Task: estimate the RPBE + harmonic transition-state theory on rescaled r2SCAN geometries and vibrations result for one additional O atom incorporated in an amorphous W4N matrix (neglecting quantum-mechanical tunneling, mean for the set of cells) (remark: not checked against measurements; the glass itself settled at a site, which makes this unsure; a most stable site has a host atom moved to another place, and a lower one may have been missed; for H in metallic glasses such barriers are mostly above the measured ones; a learned potential made the glass; may be off by several orders of magnitude).
Answer: log10 diffusivity (m²/s, 25 °C) -41.0, log10 diffusivity (m²/s, 100 °C) -34.1 and log10 diffusivity (m²/s, 400 °C) -21.8

Task: estimate the ωB97M-V//ωB97X-D3(BJ) result for the gas-phase dissociative electron attachment e⁻ + CuEt → Cu + C2H5⁻ (remark: not checked against measurements).
Answer: minimum energy thermochemically required for the reaction at 0 K 2.44 eV

Q: What does transition-state theory on optB88-vdW//r2SCAN+rVV10 give for the reaction [C5H4N]* + Hf(NMe2)4 → NMe2* + [C5H4N]Hf(NMe2)3* (Hf(NMe2)4 = tetrakis(dimethylamido)hafnium) at a full inhibitor layer of pyridine (bound by pyridine → C5H4N* + ½ H2; 4.6 per nm²) on clean Mo(110) surface (A = 1.54 nm², P = 10 Pa) (remark: not checked against measurements; a structure isn't fully relaxed; from a constrained structure, not a true saddle; with estimated vibrations)?
A: The lg(k/s⁻¹) for the reaction starting from the adsorbed state, 250 °C is -28.5.

Task: estimate the r2SCAN-D4/SMD//B3LYP-D4 result for the aqueous oxidation of the Si-P bond of SiH2(OH)-PH2 (a cluster model of phosphorus-doped silicon) by H2O2 (with 3 extra water molecules treated explicitly, 1 mol L⁻¹ etchant, oxidation via a multistep mechanism) (remark: this method missed its lab check; the change with temperature is unreliable; leaves out a competing branch in which the oxidant splits).
Answer: log10 of the per-bond transition state theory rate in s⁻¹ at 80 °C in 1 M etchant 1.1

Q: What does PBE0-D3(BJ) give for the gas-phase reaction Pd(dmap)2 + H2O → Pd(OH)(dmap) + Hdmap (dmap: 1-dimethylamino-2-propoxo)?
A: The absolute value of the TS imaginary frequency is 608 cm-1, the dTS(O-H), breaking bond is 1.241 Å, the dTS(Pd-O), breaking bond is 2.420 Å, the interatomic distance between oxygen and hydrogen in the transition state, for the bond that forms is 1.162 Å and the interatomic distance between palladium and oxygen in the transition state, for the bond that forms is 2.391 Å.

Task: estimate the HISS + transition-state theory with a kT/h prefactor result for O vacancy in the vicinity of the a-In2O3/a-HfO2 interface (6.5 Å into the amorphous In2O3 from interface 2, total charge 0, reaction: the O vacancy + H2 → 2 H on its cations) (remark: one path at one site in one model; not checked against measurements).
Answer: log10 of the forward rate constant (s⁻¹) from the ZPE-corrected barrier at 125 °C 8.2, log10 of the forward rate constant (s⁻¹) from the ZPE-corrected barrier at 400 °C 10.4, decadic logarithm of the ZPVE-corrected rate constant of the reverse reaction in s⁻¹ at 125 °C -0.4 and decadic logarithm of the ZPVE-corrected rate constant of the reverse reaction in s⁻¹ at 400 °C 5.3

Q: What does ωB97X-D3(BJ) give for gaseous PbS (name: lead monosulfide)?
A: The distance between the lead and sulfur atoms is 2.255 Å.

Task: estimate the transition-state theory on ωB97M-V//r2SCAN+rVV10 result for the reaction [C2F3O2]* + MoO2Cl2 → Cl* + [C2F3O2]MoO2Cl* at a full inhibitor layer of CF3COOH (bound by CF3COOH + OH* → C2O2F3* + H2O; 3.6 per nm²) on non-crystalline Al2O3 with 7.2 surface OH groups per square nanometer (A = 1.11 nm², P = 10 Pa) (remark: not checked against measurements; a chelated product may be lower; one patch of a glass that a learned potential made; other bonds change too; the product can fall back, so it assumes a further step that takes 1 s; the slab has a lower form; with estimated vibrations).
Answer: log10 of net reaction events per site per second at 250 °C, disregarding competing reactions -15.9, log10 of net reaction events per site per second at 400 °C, disregarding competing reactions -15.4 and log10 of net reaction events per site per second at 550 °C, disregarding competing reactions -15.1

Task: estimate the LDA result for wurtzite AlN with 25% Sc on the cation sublattice ((0001) epitaxial film, -1% biaxial strain, alloy modeled by one Al36Sc12N48 SQS) (remark: not checked against measurements).
Answer: static dielectric tensor component ε11 = ε22 at constant strain (3 ∥ c) 9.28 and clamped static relative permittivity along the c axis 11.94

Q: What does rev-vdW-DF2//r2SCAN+rVV10 give for NO on the fluorinated (001) surface of monoclinic HfO2 carrying 7.6 bridging F atoms per nm² (molecular adsorbate, areal density 0.95 nm⁻²) (remark: not checked against measurements; one of several forms of this termination; the surface is metastable, as it has a lower form)?
A: The electronic adsorption energy ΔE_ads, exothermic negative is -0.52 eV.

Task: estimate the r2SCAN+rVV10//rev-vdW-DF2 result for AlH3Cl adsorbed on Al/Rh-terminated RhAl(110) (remark: the same calculation in rev-vdW-DF2 missed its lab check).
Answer: formation energy relative to Al(s), HCl(g) and H2(g) -3.74 eV

Task: estimate the r2SCAN+rVV10 result for wurtzite Al0.67Sc0.33N with 12.5% Lu on the cation sublattice (stress-free, Al26Sc16Lu6N48 SQS supercell, one configuration).
Answer: longitudinal acoustic velocity along c (open circuit) 7.31 km/s